First-principles data

| Formula | System | Method | Remark | Result |
|---|---|---|---|---|
| CH<sub>3</sub>NH<sub>2</sub>(ads) → CH<sub>3</sub>NH(ads) + H(ads) on the Mo(321) surface | - | optB88-vdW//rev-vdW-DF2 | not checked against measurements | ΔE<sub>rxn</sub> (species adsorbed separately) -1.26 eV |
| amorphous SiO<sub>2</sub> with 4.1 OH/nm² | reaction O-[C3H9Si]* + Ru(EtCp)2 → O-Ru(EtCp)* + [C3H9Si]EtCp (Ru(EtCp)2 = bis(ethylcyclopentadienyl)ruthenium) at a full inhibitor layer of hexamethyldisilazane (bound by SiMe3(NHSiMe3) + H* → SiC3H9* + SiC3H11N; 2.8 per nm²), less one molecule per cell,, A = 1.45 nm² per cell | HSE06-D3(BJ)//r2SCAN+rVV10 | not checked against measurements; one patch of a glass that a learned potential made; the slab has a lower form | reaction energy from the separated reactants to the adsorbed products 2.95 eV |
| a-BN with sp² hybridization | reaction B-N + H2 → B-H + H-N of one molecule with one B-N bond, lowest located in a site search for this bond type | r2SCAN+rVV10 | this method missed its lab check on reaction energies; the glass is a bond-switching model | overall reaction energy from the free gas molecule and guest-free glass to the product (negative if downhill) -2.57 eV |
| reaction N<sub>2</sub>H<sub>4</sub>* + Cl* → NH<sub>2</sub>NH* + HCl* on Ru(0001) precovered with 6.9 Cl per nm² | in-plane cell area 1.02 nm² | RPBE//rev-vdW-DF2 | not checked against measurements; an adsorbed state may be short-lived | ΔE<sub>rxn</sub> (species adsorbed separately) 0.44 eV |
| pristine Cu(111) | reaction imidazole → C3H3N2* + H* (by C-H scission), A = 0.88 nm² per cell | rev-vdW-DF2//r2SCAN+rVV10 | not checked against measurements | reaction energy from the separated reactants to the adsorbed products -0.58 eV |
| the reaction cyclo[C(CF3)CHC(CF3)OSiHO]* → SiHOC(CF3)(CHC(CF3)(O))* on Rh(111) | - | optB88-vdW//rev-vdW-DF2 | not checked against measurements | ΔE<sub>rxn</sub> (species adsorbed separately) 0.47 eV |
| the reaction AlH2(iPr-amd)* → AlH2* + iPr-amd* on Al/Ni-terminated NiAl(110) | iPr-amd: N,N'-diisopropylacetamidinate | rev-vdW-DF2 | this method puts whole depositions too far uphill | ΔE<sub>rxn</sub> (species adsorbed separately) 0.84 eV |
| IrF<sub>2</sub>(ads) → IrF(ads) + F(ads) on the Ir(111) surface | - | optB88-vdW//rev-vdW-DF2 | this method puts whole depositions too far uphill | ΔE<sub>rxn</sub> (species adsorbed separately) -0.32 eV |
| hydroxylated bixbyite In2O3(111), with 3.4 bridging OH per nm² | reaction O-H* + MoO2Cl2 → O-MoO2Cl* + HCl (first ligand exchange), 1.78 nm² cell | r2SCAN+rVV10 | not checked against measurements | energy of the separated products relative to the separated reactants -1.08 eV; reaction energy at the most stable site found, from separated reactants to separated products -1.32 eV; reaction energy from separated reactants to adsorbed products, before desorption -1.45 eV; product desorption energy 0.37 eV |
| the reaction CH3C* → CH2C* + H* on Si-terminated TiSi(210) (axes b < c < a) | - | RPBE//rev-vdW-DF2 | not checked against measurements | ΔE<sub>rxn</sub> (species adsorbed separately) 0.40 eV |
| decomposition of chemisorbed or physisorbed Ti(NH<sub>3</sub>)I<sub>2</sub> to surface-bound Ti(NH<sub>2</sub>)I<sub>2</sub> and H on N/Ti-terminated TiN(100) | - | optB88-vdW//rev-vdW-DF2 | this method puts whole depositions too far uphill | ΔE<sub>rxn</sub> (species adsorbed separately) -0.55 eV |
| 4H-polytype SiC, (000-1) surface with bilayer steps, remaining dangling bonds terminated by H | reaction SiH2Cl* + H* → SiH2* + HCl(g) (elimination from an adsorbed fragment; the group's Cl leaves with the other site's H, and its Si atom bonds to that site) at an atom of a step's edge and the lower terrace's nearest (Si-SiH2Cl and C-H), A = 2.62 nm² per surface cell | r2SCAN+rVV10 | not checked against measurements | E<sub>rxn</sub> to fully separated products 1.80 eV; reaction energy ΔE before by-product desorption, products adsorbed 1.51 eV; product desorption energy 0.29 eV |